{"compound": "M-yttrium niobate", "system": "temperature: 600", "method": "Boltzmann equation in PET-MAD, on a structure that the potential relaxed and DFT didn't", "orientationally averaged κph at T = 600 K from the BTE with MLIP force constants [W/(m K)]": 2.74, "highest principal lattice thermal conductivity at 600 K from the Peierls–Boltzmann equation with a machine-learned force field [W/(m K)]": 3.32, "Boltzmann-transport lattice thermal conductivity κl along the poorest-conducting direction at 600 K from a machine-learned force field [W/(m K)]": 2.11, "MLIP-based Boltzmann-transport lattice thermal conductivity anisotropy (highest/lowest direction) at 600 K": 1.57, "isotropic average of κl at 600 K in the absence of isotopic disorder (MLFF-based Boltzmann transport calculation) [W/(m K)]": 2.74, "avg. phonon linewidth/frequency (600 K, BTE, ML potential) [%]": 5.4}